Task: estimate the HSE06 result for NaAg2Np3S8 in R3m.
Answer: calculated min. direct gap 0.12 eV

Task: estimate the r²SCAN+U result for Tl2SrMnF6 in Pmmn.
Answer: calculated min. direct gap 2.95 eV and calculated Eg^SOC 2.57 eV

Q: What does HSE06 give for triclinic C12H12BN8O4PbRe in P-1, No. 2?
A: The calculated min. direct gap is 4.28 eV, the calculated Eg^SOC is 4.23 eV and the calculated SOC-corrected minimum direct gap is 4.23 eV.

Q: What does HSE06 give for orthorhombic PbP6N12H4 in Fmm2, No. 42?
A: The calculated min. direct gap is 5.08 eV, the calculated Eg^SOC is 4.21 eV and the calculated SOC-corrected minimum direct gap is 4.35 eV.

Task: estimate the HSE06 result for cubic Fr2TlYbF6 in Fm-3m, No. 225.
Answer: calculated min. direct gap 4.76 eV

Task: estimate the HSE06 result for triclinic C24H34N4NiS4 in P-1, No. 2.
Answer: calculated min. direct gap 3.63 eV and calculated Eg^SOC 3.59 eV

Q: What does HSE06 give for MgSb2F12 in C2?
A: The calculated min. direct gap is 6.90 eV, the calculated Eg^SOC is 6.89 eV and the calculated SOC-corrected minimum direct gap is 6.89 eV.

Task: estimate the HSE06 result for Ba6Si2HBr3 in C2/m.
Answer: calculated min. direct gap 0.61 eV, calculated Eg^SOC 0.45 eV and calculated SOC-corrected minimum direct gap 0.61 eV

Q: What does HSE06 give for triclinic C14H12Cl2O2 in P-1, No. 2?
A: The calculated min. direct gap is 3.18 eV and the calculated Eg^SOC is 2.69 eV.

Task: estimate the HSE06 result for Yb2(CN2)3 in R-3c.
Answer: calculated min. direct gap 3.32 eV

Task: estimate the HSE06 result for orthorhombic NaBaGaSe3 in Pnma, No. 62.
Answer: calculated min. direct gap 2.75 eV and calculated Eg^SOC 2.72 eV

Task: estimate the r²SCAN+rVV10 result for orthorhombic Rb2AuBi in Cmcm, No. 63.
Answer: calculated min. direct gap 1.26 eV and calculated Eg^SOC 1.25 eV